Simulation summary

compound; case; functional; remark; result
polar orthorhombic (Pca21) Hf₀.₅Zr₀.₅O₂ with Ba on 3.12% of the cation sites and compensating vacancies on 1.56% of the O sites; (111) film, biaxial strain ε = +3%, one quasi-random cation arrangement in a Zr₁₆Hf₁₅BaO₆₃ cell; r2SCAN+rVV10; -; "average Z*_Born(Ba) 2.82 e; average Z*_Born(Hf) 5.24 e; average Z*_Born(Zr) 5.29 e; average Z*_Born(O) -2.64 e"
polar orthorhombic (Pca21) HfO2 with Ba on 3.12% of the cation sites and compensating vacancies on 1.56% of the O sites; (001) film at -3% biaxial strain, one quasi-random Hf31BaO63 cell; r2SCAN+rVV10; -; "average Z*_Born(Ba) 2.90 e; average Z*_Born(Hf) 5.19 e; average Z*_Born(O) -2.60 e"
barium-doped ZrO₂, monoclinic P21/c polymorph, 3.12% cation-site substitution, 1.56% of O sites vacant as compensation; polar-phase (111) in-plane lattice, ε∥ = +3%, this phase in its lowest-energy epitaxial orientation, single quasirandom Zr₃₁BaO₆₃ supercell; r2SCAN+rVV10; -; "average Z*_Born(Ba) 2.90 e; average Z*_Born(Zr) 5.30 e; average Z*_Born(O) -2.65 e"
polar orthorhombic (Pca21) Hf₀.₅Zr₀.₅O₂ with Ba on 9.38% of the cation sites and compensating vacancies on 4.69% of the O sites; no applied stress, one SQS realization with cell contents Zr₁₅Hf₁₄Ba₃O₆₁; r2SCAN+rVV10; a more distorted form of the stress-free polar phase is lower; "average Z*_Born(Ba) 2.85 e; average Z*_Born(Hf) 5.18 e; average Z*_Born(Zr) 5.27 e; average Z*_Born(O) -2.62 e"